Computed values

## InGaZnO4 (amorphous, quench rate = 3 K/ps), In atom (bonded to 6 O at 2.06 to 2.30 Å), melt-quench model no. 5, without defects
LAK on r2SCAN geometries results
remark: such values missed their lab check, which had only other elements; a learned potential made the glass
quadrupole coupling C_Q of ¹¹⁵In: -168 MHz

## In-Zn-O in the amorphous phase (In:Zn at. ratio 5:1), In atom (bonded to 5 O; 3.53 Å from the defect) at an O vacancy holding two H (charge +2; as one H on metal and a hydroxyl; the missing O was bonded to 3 In; nearest metals In at 2.1 Å, In at 2.1 Å, In at 2.3 Å, In at 3.4 Å and In at 3.6 Å)
r2SCAN results
remark: such values missed their lab check, which had only other elements; a learned potential made the glass; includes a lasting rearrangement of the glass
quadrupole coupling C_Q of ¹¹⁵In: 86 MHz
field-gradient asymmetry η: 0.32

## In-Ga-O in the amorphous phase (In:Ga at. ratio 3:1), In atom (bonded to 5 O; to 6 O without the defect; 2.31 Å from the defect) at an O vacancy holding one H (charge +1; as H on metal; the missing O was bonded to 4 In; nearest metals In at 2.1 Å, In at 2.2 Å, In at 2.3 Å, In at 3.0 Å and Ga at 3.3 Å)
r2SCAN results
remark: such values missed their lab check, which had only other elements; a learned potential made the glass; the sign means little, as η is near 1
quadrupole coupling C_Q of ¹¹⁵In: 131 MHz
field-gradient asymmetry η: 0.92

## amorphous indium gallium zinc oxide with an atomic ratio of In:Ga:Zn = 2:1:1, In atom (bonded to 5 O at 2.11 to 2.18 Å), melt-quench model no. 4, without defects
HSE06 on r2SCAN geometries results
remark: such values missed their lab check, which had only other elements; a learned potential made the glass
quadrupole coupling C_Q of ¹¹⁵In: 285 MHz